Calculated properties

Calculations on NaLaNiCuAs2 (space group P-6m2) (2 + 2 superlattice) with OFR2 yield a volume of 20 Å³/atom.
Calculations on MoFePt2 (space group P4/mmm) with HSE06 hybrid DFT yield a computed band gap of 0.0 eV.
With r2SCAN meta-GGA, we obtain for Ni<sub>4</sub>In<sub>3</sub>Sn<sub>3</sub> (space group No. 13) (superlattice, 2/2 stacking) a volume of 18 Å³/atom.
With GLLB-SC, we obtain for Ti<sub>2</sub>Ru<sub>3</sub>Bi<sub>2</sub> (space group No. 160) (remark: doubtful) a mean electron mass of 0.60 m_e.
Calculations on ZrTiS<sub>2</sub> (space group No. 51) (superlattice, 1/1 stacking) with PET-MAD-S 1.6 (machine-learned potential) yield a volume of 16 Å³/atom.
With SevenNet-l3i5 (machine-learned potential), we obtain for DyCo2BC (space group I4mm) a bulk modulus of 174 GPa.
Calculations on zirconium titanate (space group No. 51) (superlattice, 2/2 stacking) with DFT (PBEsol) yield a volume of 12 Å³/atom.
Calculations on CrMoB (space group No. 125) (superlattice, 2/2 stacking) with r2SCAN meta-GGA yield an energy of formation of -0.2 eV/atom.
With MS2, we obtain for HgCu<sub>2</sub>SbS<sub>4</sub> (space group No. 121) (remark: doubtful: the average over energy may be far from the value at the Fermi level itself, and can even change the other way) a density of states within about 0.4 eV of the Fermi level of 0.308 states/eV per atom.
With RPA@PBEsol, we obtain for Cr3Fe3N2 (space group P321) (1 + 1 superlattice) (remark: doubtful: it includes the strain energy of another functional's geometry) an energy of formation of -0.1 eV/atom.
With r2SCAN meta-GGA, we obtain for Ga<sub>3</sub>AsSb<sub>2</sub> (space group No. 22) a volume of 22 Å³/atom.
With r2SCAN meta-GGA, we obtain for SrNiPtGe (space group No. 10) (superlattice, 1/1 stacking) an energy of formation of -0.6 eV/atom.
With PET-OMat-S (machine-learned potential), we obtain for La<sub>2</sub>Pd<sub>4</sub>Sb<sub>2</sub>AsP (space group No. 115) (superlattice, 1/1 stacking) a shear modulus (Hill average) of 26.95 GPa, a Young's modulus (Hill average) of 74.21 GPa, a highest zone-centre vibration of the computed cell of 244.9 cm⁻¹, a Poisson's ratio (Hill average) of 0.377, a longitudinal speed of sound in a polycrystal of 4.063 km/s and a transverse speed of sound in a polycrystal of 1.807 km/s.
With SevenNet-0 (machine-learned potential), we obtain for Pb<sub>3</sub>SnTe<sub>4</sub> (space group No. 12) a volume of 35 Å³/atom.
Calculations on SrMg<sub>2</sub>AsP (space group No. 65) (superlattice, 1/1 stacking) with HSE06 hybrid DFT yield a computed band gap of 1.1 eV.
Calculations on KNaYb2Se4 (space group P-3m1) (2 + 2 superlattice) with r2SCAN meta-GGA yield a mean electron mass of 0.52 m_e.